First-principles data

a-InGaZnO₄ cooled at a rate of 3 × 10¹² K/s, Zn atom (bonded to 4 O; 3.44 Å from the defect) at an O vacancy (charge +2; the missing O was bonded to 2 In and 1 Ga; nearest metals In at 2.5 Å, In at 2.6 Å, Ga at 2.6 Å, Ga at 3.2 Å and Zn at 3.2 Å) by LAK on r²SCAN geometries (remark: such values missed their lab check; a learned potential made the glass) → ⁶⁷Zn quadrupolar coupling constant C_Q 20.7 MHz